{"compound": "dissociative ionization of gas-phase SiH3F by electron impact to give SiH3⁺ + F + 2e⁻", "method": "r2SCAN-D4//ωB97X-D3(BJ)", "remark": "not checked against measurements", "thermochemical threshold energy at 0 K [eV]": 14.59}
{"compound": "gas-phase DEA reaction TiF2(NH3) + e⁻ → TiF(NH3) + F⁻", "method": "B2GP-PLYP-D3(BJ)//ωB97X-D3(BJ)", "remark": "not checked against measurements; a ground state's spin is unsure", "thermochemical threshold energy at 0 K [eV]": 3.36}
{"compound": "the gas-phase ion-pair formation e⁻ + Ir(CO)4 → Ir(CO)3⁻ + CO⁺ + e⁻", "method": "ωB97M-V//ωB97X-D3(BJ)", "remark": "not checked against measurements", "thermochemical threshold energy at 0 K [eV]": 13.10}
{"compound": "dissociative electron attachment to gas-phase (CF3)2CHOH yielding CF3CH(CF2)OH⁻ + F", "system": "parent molecule: hexafluoroisopropanol", "method": "PBE0-D3(BJ)//ωB97X-D3(BJ)", "remark": "not checked against measurements", "thermochemical threshold energy at 0 K [eV]": 3.74}
{"compound": "gas-phase dissociative ionization e⁻ + SnMe(CF3) → SnMe⁺ + CF3 + 2 e⁻", "method": "ωB97M-V//ωB97X-D3(BJ)", "remark": "not checked against measurements", "thermochemical threshold energy at 0 K [eV]": 9.25}
{"compound": "the gas-phase ion-pair formation e⁻ + GaH3(NH3) → GaH3⁻ + NH3⁺ + e⁻", "method": "B2GP-PLYP-D3(BJ)//ωB97X-D3(BJ)", "remark": "not checked against measurements", "thermochemical threshold energy at 0 K [eV]": 10.66}
{"compound": "gas-phase ion-pair dissociation e⁻ + N2O → NO⁻ + N⁺ + e⁻", "system": "parent molecule: nitrous oxide", "method": "B2GP-PLYP-D3(BJ)//ωB97X-D3(BJ)", "remark": "not checked against measurements", "thermochemical threshold energy at 0 K [eV]": 19.39}
{"compound": "the gas-phase dissociative electron attachment e⁻ + Ru(cod)(CO) → Ru(cod)⁻ + CO", "system": "cod: 1,5-cyclooctadiene", "method": "PBE0-D3(BJ)//ωB97X-D3(BJ)", "remark": "not checked against measurements", "thermochemical threshold energy at 0 K [eV]": 1.70}
{"compound": "dissociative ionization of gas-phase HfF4 by electron impact to give HfF3⁺ + F + 2e⁻", "method": "CCSD(T)//ωB97X-D3(BJ)", "remark": "not checked against measurements", "thermochemical threshold energy at 0 K [eV]": 14.98}
{"compound": "gas-phase dissociative electron attachment e⁻ + Sn(OtBu)4 → Sn(OtBu)3⁻ + OtBu", "method": "B2GP-PLYP-D3(BJ)//ωB97X-D3(BJ)", "remark": "not checked against measurements", "thermochemical threshold energy at 0 K [eV]": 0.48}
{"compound": "gas-phase dissociative electron attachment e⁻ + SiF3(acac) → SiF3⁻ + acac", "system": "acac: acetylacetonato", "method": "r2SCAN-D4//ωB97X-D3(BJ)", "remark": "not checked against measurements", "thermochemical threshold energy at 0 K [eV]": 2.44}
{"compound": "gas-phase dissociative ionization e⁻ + tBuBr → tBu⁺ + Br + 2 e⁻", "system": "parent molecule: tert-butyl bromide", "method": "B2GP-PLYP-D3(BJ)//ωB97X-D3(BJ)", "remark": "this method's mean absolute error is over its lab check's limit", "thermochemical threshold energy at 0 K [eV]": 9.60}